Simulation summary

Task: estimate the r2SCAN+rVV10 result for RhGa3P2 (Cmc2_1) (no spin).
Answer: formation energy per atom -0.54 eV atom⁻¹

Q: What does LAK give for Sr2Mg3ZnP4 (P-3m1)?
A: The formation energy per atom is -1.05 eV atom⁻¹.

Q: What does r2SCAN+rVV10 give for Sr4PbTe5 (I4/m)?
A: The formation energy per atom is -1.72 eV atom⁻¹.

Task: estimate the r2SCAN+U result for CuFe2O2F4 (P4_2nm).
Answer: formation energy per atom -1.99 eV atom⁻¹

Task: estimate the r2SCAN result for In4C (Pm-3m).
Answer: formation energy per atom 0.73 eV atom⁻¹

Q: What does r2SCAN give for Mn2SnGe (P2_1/m)?
A: The formation energy per atom is -0.08 eV atom⁻¹.

Task: estimate the r2SCAN+U result for LiMgMnMoO4 (I-4m2).
Answer: formation energy per atom -2.27 eV atom⁻¹

Q: What does r2SCAN+U give for AgCo(SeO3)2 (P2_1/c)?
A: The formation energy per atom is -0.88 eV atom⁻¹.